Calculated properties

compound & space group & case & theory & remark & result \\
\hline
diamond cubic Si & Fd-3m & O on Si's site, neutral, O relaxed off the site, like an interstitial beside a vacancy & r2SCAN + T-matrix & not checked against measurements & phonon-scattering resonance frequency f$_{res}$ 2.1 THz \\
a-In-Ga-O (cation ratio In:Ga = 1:5) & - & O atom (bonded to 3 Ga; 2.96 Å from the defect) at interstitial H (charge -1; as a hydroxyl; nearest metals Ga at 2.5 Å, Ga at 2.5 Å, Ga at 2.7 Å, Ga at 3.0 Å and Ga at 3.1 Å) & LAK on r2SCAN geometries & such values missed their lab check; a learned potential made the glass; metals trap two of the electrons, and in HSE06 such forms are almost never as stable as charge +1; includes a lasting rearrangement of the glass; the sign means little, as η is near 1 & ¹⁷O quadrupole coupling C_Q (eQV_zz/h) -3.88 MHz \\
H-terminated Si$_{0.5}$Ge$_{0.5}$(100)-(2×1) (one H per dimer atom) & - & O atom (in Cl2HMoO; bonded to Mo) of reacted MoO2Cl2 (split into Cl2HMoO (with H from the slab, on Ge) and O (on Si)), θ = 0.82 nm⁻² & HSE06 ΔSCF on r2SCAN+rVV10 geometries & not checked against measurements; one random arrangement of the alloy; other products may be lower; less sure, as electrons probably drifted into a level that the hole pulls down & O 1s binding energy minus that of O bonded to Mo in gaseous MoO$_2$Cl$_2$ -2.36 eV \\
Ge in place of one Al atom 2.4 Å below the Al(111) surface & - & - & rev-vdW-DF2 & - & vertical position of Ge above the clean surface's outermost atoms -2.41 Å; Ge off-centering distance 0.02 Å; distance between Ge and the closest Al atom 2.84 Å; Bader charge of the germanium atom -1.06 e; maximum relaxation distance of any host atom 0.02 Å \\